Simulation summary

Formula, Functional, Remark, Result
SiH3Cl* dissociation to SiH2Cl* + H* at the (110) surface of molybdenum, harmonic transition-state theory on rev-vdW-DF2, "this method missed its lab check on barriers; it probably has a faster way to split; no saddle, as the path falls straight to the products", log₁₀ of the forward rate constant k_f (s⁻¹) at 200 °C 12.3; log₁₀ of the forward rate constant k_f (s⁻¹) at 300 °C 12.4; log₁₀ of the forward rate constant k_f (s⁻¹) at 400 °C 12.5; log10 of the reverse reaction rate per site in s⁻¹ at unit coverages and 300 °C 8.2; common logarithm of the reaction probability per molecule striking the surface from the gas at 300 °C 0.0
the reaction Ru(C2H5)Cp(CO)* → Ru(C2H5)(Cp)* + CO* on Ru(10-15), harmonic transition-state theory on RPBE//rev-vdW-DF2, "the barrier may be far too high, as the path may not begin at the reactant's lowest pose", log₁₀ of the forward rate constant k_f (s⁻¹) at 200 °C 8.3; log₁₀ of the forward rate constant k_f (s⁻¹) at 300 °C 9.2; log₁₀ of the forward rate constant k_f (s⁻¹) at 400 °C 9.8; log10 of the reverse reaction rate per site in s⁻¹ at unit coverages and 300 °C 10.2